- Cr7 Ge1 in Pmma: r²SCAN mass density 6.93 g/cm³, E_hull (compound itself excluded from the hull) 18 meV per atom, crystal binding energy relative to isolated atoms 3.52 eV/atom, Fermi-level density of states 0.35 per eV per atom
- N2 O6 Sn1 in P2₁: r2SCAN+rVV10 mass density 3.60 g/cm³, E_hull (compound itself excluded from the hull) 47 meV per atom, crystal binding energy relative to isolated atoms 4.11 eV/atom
- half-Heusler HfPtGe in F-43m: r²SCAN mass density 12.87 g/cm³, E_hull (compound itself excluded from the hull) -245 meV per atom, crystal binding energy relative to isolated atoms 6.41 eV/atom
- Fe2 Ga1 Ge7 Mg11 Mn7 O40 Rh1 Ti1 in R3m: r2SCAN+U mass density 4.79 g/cm³
- Ga2 S5 Si1 in C222₁: r²SCAN mass density 3.15 g/cm³, E_hull (compound itself excluded from the hull) 22 meV per atom, crystal binding energy relative to isolated atoms 3.91 eV/atom
- H6 Ir1 Li1 Mg1 in P-43m: r²SCAN mass density 5.21 g/cm³, E_hull (compound itself excluded from the hull) -29 meV per atom, crystal binding energy relative to isolated atoms 3.19 eV/atom
- N4 Ti2 Zr1 in Fd-3m: r²SCAN mass density 4.94 g/cm³, E_hull (compound itself excluded from the hull) 116 meV per atom, crystal binding energy relative to isolated atoms 6.51 eV/atom
- Mg1 O4 Zn3 in I4/mmm: r²SCAN mass density 6.14 g/cm³, E_hull (compound itself excluded from the hull) 74 meV per atom, crystal binding energy relative to isolated atoms 4.08 eV/atom
- marcasite-type ruthenium dinitride: r²SCAN mass density 7.96 g/cm³, E_hull (compound itself excluded from the hull) 270 meV per atom, crystal binding energy relative to isolated atoms 5.03 eV/atom, Fermi-level density of states 0.34 per eV per atom
- Ni2 O5 Zn1 Zr1 in Pc: r2SCAN+U mass density 6.21 g/cm³, E_hull (compound itself excluded from the hull) 60 meV per atom
- yttrium sesquioxide (Y₂O₃) in I-42d: r²SCAN mass density 4.93 g/cm³, E_hull (compound itself excluded from the hull) 139 meV per atom, crystal binding energy relative to isolated atoms 7.08 eV/atom [experiment: Y2O3 (Ia-3): density = 5.01 g/cm³ (theoretical density), cohesive energy = 7.257 eV per atom (heats of formation)]
- CaBiFeO4 in Pnma: r2SCAN+U mass density 5.78 g/cm³